{"formula": "Ni3Rh", "sg": "No. 139", "xc": "PBEsol", "polycrystalline longitudinal elastic wave velocity v_l [km s⁻¹]": 6.127, "transverse elastic wave velocity in the polycrystal [km s⁻¹]": 3.283, "elastic-constant Debye temperature T_D [K]": 486.4}
{"formula": "Ru4Y2BCP2", "sg": "No. 12", "xc": "PBEsol", "polycrystalline longitudinal elastic wave velocity v_l [km s⁻¹]": 6.399, "transverse elastic wave velocity in the polycrystal [km s⁻¹]": 3.263, "elastic-constant Debye temperature T_D [K]": 446.5}
{"formula": "Sc2Ni6B", "sg": "Fm-3m", "xc": "PET-OMat-S (machine-learned potential)", "remark": "doubtful: the cell is unstable against strain in DFT", "polycrystalline longitudinal elastic wave velocity v_l [km s⁻¹]": 5.581, "transverse elastic wave velocity in the polycrystal [km s⁻¹]": 2.439, "elastic-constant Debye temperature T_D [K]": 358.1}
{"formula": "Ni3Pt", "sg": "No. 166", "xc": "MACE-MPA-0 (machine-learned potential)", "polycrystalline longitudinal elastic wave velocity v_l [km s⁻¹]": 5.165, "transverse elastic wave velocity in the polycrystal [km s⁻¹]": 2.713, "elastic-constant Debye temperature T_D [K]": 392.2}
{"formula": "In3Hg2ZnBa6", "sg": "No. 71", "xc": "r²SCAN", "polycrystalline longitudinal elastic wave velocity v_l [km s⁻¹]": 2.699, "transverse elastic wave velocity in the polycrystal [km s⁻¹]": 1.551, "elastic-constant Debye temperature T_D [K]": 153.4}
{"formula": "Ga2CdZnCu2S6", "sg": "No. 1", "xc": "PBEsol", "polycrystalline longitudinal elastic wave velocity v_l [km s⁻¹]": 5.177, "transverse elastic wave velocity in the polycrystal [km s⁻¹]": 2.644, "elastic-constant Debye temperature T_D [K]": 328.2}
{"formula": "Co5FeZr6", "sg": "No. 65", "xc": "PBEsol", "polycrystalline longitudinal elastic wave velocity v_l [km s⁻¹]": 5.097, "transverse elastic wave velocity in the polycrystal [km s⁻¹]": 2.400, "elastic-constant Debye temperature T_D [K]": 322.3}
{"formula": "Mg3CdSc6Ag2", "sg": "I4mm", "xc": "PBEsol", "polycrystalline longitudinal elastic wave velocity v_l [km s⁻¹]": 4.967, "transverse elastic wave velocity in the polycrystal [km s⁻¹]": 2.745, "elastic-constant Debye temperature T_D [K]": 329.4}